{"compound": "Al3Ni2", "space_group": "P-3m1", "system": "vacancy-mediated migration of K, substitutional on the Ni site, paired with a Ni vacancy, chemical potentials limited by the elemental phases or spontaneous vacancy formation, competing compounds neglected", "method": "PBEsol on r2SCAN geometries", "remark": "the same calculation in r2SCAN missed its lab check; an upper bound; diffusion in real samples may be far faster", "Ni-rich activation energy for diffusion via equilibrium vacancies [eV]": 2.60, "Al-rich activation energy for diffusion via equilibrium vacancies [eV]": 1.05}
{"compound": "Si vacancy on the Si-terminated (101) surface of C11b WSi2", "system": "non-reconstructed surface, lowest-γ termination", "method": "RPBE", "remark": "not checked against measurements; this ideal face wouldn't be stable in equilibrium; may not be converged with the cell's size", "E_form^eff (T = 300 °C, vs. bulk crystal at exact stoichiometry) [eV]": 1.95}
{"compound": "H-passivated Si(100)-2×1 surface made up of H–Si–Si–H dimers", "system": "band of the skeletal bend at CH bonded to two C and Hf (mixed with the bend of CH bonded to two C and Hf; the highest in wavenumber of 3 such; 2 modes per cell) at the reacting site after the step Si-H* + Hf(MeCp)2Me(OMe) → Si-Hf(MeCp)2(OMe)* + CH4, A_cell = 1.2 nm²", "method": "GGA-PBEsol", "remark": "not checked against measurements; the product may have lower forms; rough, from few k-points", "infrared band strength per cell, summed over the two in-plane axes [km/mol]": 16}
{"compound": "non-crystalline Ga2O3", "system": "19 O atoms (those within 4 Å of the defect) at an O vacancy holding one H (charge -1; as H on metal; the missing O was bonded to 3 Ga; nearest metals Ga at 1.6 Å, Ga at 1.9 Å, Ga at 2.1 Å, Ga at 3.2 Å and Ga at 3.4 Å)", "method": "r²SCAN", "remark": "not checked against measurements; a learned potential made the glass; metals trap two of the electrons; without the cell's charged background, about 0.2 eV higher per unit of positive charge", "mean initial-state O 1s core-level shift (CLS) in binding energy vs. the same atoms without the defect [eV]": -0.07}
{"compound": "MoF5* → MoF4* + F* on the Si-terminated tetragonal MoSi2(112) surface with 3.2 N(CH3)2/nm² preadsorbed", "system": "lateral cell area: 1.24 nm²", "method": "harmonic transition-state theory on RPBE//rev-vdW-DF2", "remark": "an adsorbed state may be short-lived; it may split as it lands; no saddle, as the path falls straight to the products; may be too fast, as any rise to the separated fragments isn't counted; further bonds break past the saddle", "log10 of the forward rate constant in s⁻¹ at 200 °C": 8.6, "log10 of the forward rate constant in s⁻¹ at 300 °C": 9.3, "log10 of the forward rate constant in s⁻¹ at 400 °C": 9.8}
{"compound": "clean Ru(0001)", "system": "band of the Si-F stretch of F bonded to Ru and Si (mixed with the Si-F stretch of F bonded to Si; one mode per cell) at the reacting site before the step F* + SiF3* → SiF4 (earlier: SiF4 dissociates at its bond to F), A_cell = 1.0 nm²", "method": "GGA-PBEsol", "remark": "not checked against measurements", "surface-normal component of the infrared intensity per cell [km/mol]": 19}
{"compound": "glassy CaMgSi2O6", "system": "reaction Si-O + HF → Si-F + H-O of one molecule with one Si-O bond, local geometry of one site picked for a low-energy final state: 1.91 Å bond from the attacked Si (5 O ligands) to the leaving O (bound to 2 Si and 1 Mg, angles to the bond 93° and 138°)", "method": "rev-vdW-DF2 on r2SCAN+rVV10 geometries", "remark": "the same calculation in r2SCAN+rVV10 missed its lab check on reaction energies; a learned potential made the glass; other bonds change too; the search is unsure in glasses with a metal; the molecule splits at another bond first", "net reaction energy E_rxn (reference: molecule in vacuum and empty glass matrix, negative values favorable) [eV]": -1.16}
{"compound": "the gas-phase protolysis SiH2I2 + CH3C(O)OH → SiH2IOC(CH3)(O) + HI", "method": "ωB97M-V//ωB97X-D3(BJ)", "κ_Eck at 100 °C for the highest-lying TS": 1, "κ_Eck at 200 °C for the highest-lying TS": 1, "κ_Eck at 300 °C for the highest-lying TS": 1, "κ_Eck at 400 °C for the highest-lying TS": 1}
{"compound": "the gas-phase ligand exchange ZrF4 + BCl3 → ZrClF3 + BCl2F", "method": "ωB97M-V//ωB97X-D3(BJ)", "κ_Eck at 100 °C for the highest-lying TS": 1, "κ_Eck at 200 °C for the highest-lying TS": 1, "κ_Eck at 300 °C for the highest-lying TS": 1, "κ_Eck at 400 °C for the highest-lying TS": 1}
{"compound": "monoclinic HfO2", "space_group": "P21/c", "system": "Sc on Hf's site next to Ta on Hf's site, in its lowest form at each charge", "method": "HSEsol", "remark": "not checked against measurements", "(0/-) thermodynamic transition level above the valence band edge [eV]": 4.86, "pressure coefficient of the (0/-1) charge transition level with respect to the valence band edge [meV/GPa]": 27, "pressure coefficient of the depth of the (0/-1) charge transition level below the conduction band edge [meV/GPa]": -16}
{"compound": "hydrogen interstitial defect in amorphous In-W-Zn oxide of metal composition In:W:Zn = 3:1:2", "system": "155-atom supercell, sample 6", "method": "r²SCAN", "remark": "a learned potential made the glass; the activation energy is too high, to judge by measurements on In-Ga-Zn oxides", "E_m (long-range, from the deepest site), q = +1 [eV]": 1.22}
{"compound": "zincblende ZnO with 12.5% La and 6.25% charge-compensating vacancies on the cation sublattice", "system": "cell and ions relaxed to zero stress, single Zn39La6O48 SQS cell", "method": "r2SCAN+rVV10", "remark": "not checked against measurements", "unit-cell parameter a [Å]": 4.598}
{"compound": "AsGa", "system": "Ir_Ga, charge +1, spin 1/2, about C3v symmetry, nucleus: Ga with 4 As at 2.45 to 2.46 Å, 7.97 Å from the atom with the most spin, mean of 3 alike", "method": "DD-PBE0 on HSE06 geometries", "remark": "sensitive to the k-mesh", "Voronoi atomic spin population ρ [electrons]": 0.006}
{"compound": "wurtzite ZnO", "space_group": "P63mc", "system": "Li on Zn's site, charge -1, C3v symmetry, local vibrational mode: the 2nd highest of 2, in a phonon gap", "method": "r²SCAN", "remark": "its lab check passed, but had no case like this", "isotope shift Δω of the harmonic mode frequency for the ⁶Li defect relative to the ⁷Li defect [cm⁻¹]": 2.5, "change in harmonic vibrational frequency on ¹⁸O labelling of one ¹⁶O lying 1.98 Å from the Li of the defect [cm⁻¹]": -7.4}
{"compound": "GaN:Ti (P63mc, [Ti] = 2.7×10²¹ cm⁻³, 6.25% of Ga sites)", "system": "neutral dopants repeated periodically, r2SCAN lattice constants of the undoped host, site symmetry m (C_s), SOC neglected", "method": "HSE06 on r2SCAN geometries", "remark": "not checked against measurements; another form is close in energy, and other methods may prefer it; other states lie between the host-like edges", "calculated HOMO–LUMO gap of the doped supercell over the sampled k-points [eV]": 0.567}
{"compound": "(01-12) facet of InF3", "system": "ligand transfer F* + BCl3 → Cl* + BFCl2, which hands Cl to a top In atom (originally bonded to 6 F), A = 1.17 nm² per surface cell", "method": "rev-vdW-DF2//r2SCAN+rVV10", "remark": "not checked against measurements", "lowest bound-state energy found, referenced to the separated reactants [eV]": -1.97, "ΔE_rxn from the most strongly bound state found to the separated products [eV]": 1.06}
{"compound": "gaseous C2HF5", "system": "name: pentafluoroethane", "method": "binary-encounter-Bethe (BEB) theory on G0W0 levels//ωB97X-D3(BJ)", "remark": "not checked against measurements", "total electron-impact ionization cross section at 200 eV [Å²]": 8.37, "total electron-impact ionization cross section at 500 eV [Å²]": 5.61, "total electron-impact ionization cross section at 1000 eV [Å²]": 3.59}
{"compound": "C2H4(ads) → 2 CH2(ads) on HfN(100) with Hf/N termination", "method": "rev-vdW-DF2", "remark": "not checked against measurements", "reaction energy for separately adsorbed reactants and products [eV]": 0.79}
{"compound": "the reaction SiH3Cl* → SiH3* + Cl* on Si-terminated PtSi(011) (axes b < a < c) precovered with 5.1 F per nm²", "system": "1.58 nm² cell", "method": "harmonic transition-state theory on RPBE//rev-vdW-DF2", "remark": "the reactant is unbound in this method, so this means little", "log10 of the forward rate constant in s⁻¹ at 200 °C": -8.9, "log10 of the forward rate constant in s⁻¹ at 300 °C": -5.4, "log10 of the forward rate constant in s⁻¹ at 400 °C": -2.9}
{"compound": "Pd monomer on Mo(211)", "method": "transition-state theory on RPBE with r2SCAN+rVV10's prefactor", "remark": "the same calculation in r2SCAN+rVV10 missed its lab check on barriers; the prefactor is assumed, and may be tenfold off", "rate per path of the adatom exchange mechanism with a surface-layer atom at 25 °C [s⁻¹]": 6.2e-15, "rate per path of the adatom exchange mechanism with a surface-layer atom at 100 °C [s⁻¹]": 1.2e-09, "rate per path of the adatom exchange mechanism with a surface-layer atom at 250 °C [s⁻¹]": 0.0014, "rate per path of the adatom exchange mechanism with a surface-layer atom at 400 °C [s⁻¹]": 3.1}
{"compound": "pristine NiO(100) surface", "system": "reaction NiCl2(PMe3)* + PMe3(g) → NiCl2(PMe3)2* at a top Ni atom (originally bonded to 5 O), A = 1.38 nm² per surface cell", "method": "r2SCAN+rVV10", "remark": "not checked against measurements", "reaction energy of ligand uptake [eV]": -0.83}
{"compound": "Al substituting for Si at the coincidence interface of C54 TiSi2(001) with Ta-terminated WC-type TaN(0001)", "system": "one solute atom per 1.38 nm², matched at 7:19 surface cells, rotated by 4.2°, TaN strained by -1.2% and -1.8%, with a the shortest axis and c the longest", "method": "r²SCAN", "remark": "not checked against measurements; an idealized interface, with no sites tried inside the TaN; the host has moments that may be an artifact; the conductor would break within itself first", "energy of segregation to the TaN free surface created by fracture, from a substitutional site in bulk TiSi2 (negative if exothermic) [eV]": -0.27}
{"compound": "RhCl3 + Si2H6 → Rh(SiH3)2Cl3 (gas phase, oxidative addition)", "method": "CCSD(T)//ωB97X-D3(BJ)", "remark": "the same calculation in ωB97M-V missed its lab check on activation energies; a ground state's spin is unsure; one step's saddle wasn't found in DFT; its basis overbinds saddles with such heavy atoms, so the barrier is probably too low", "TS enthalpy at 298 K vs. separated reactants (triplet path, step 2 of 2) [kJ/mol]": -77.9}
{"compound": "YF3(010) slab with one more YF3 unit", "system": "reaction Y* + F* + CH4(g) → Y(CH3)* + HF(g) at the added Y atom (originally bonded to 6 F), A = 1.66 nm² per surface cell", "method": "HSE06-D3(BJ)//r2SCAN+rVV10", "remark": "not checked against measurements", "reaction energy of ligand uptake [eV]": 2.66}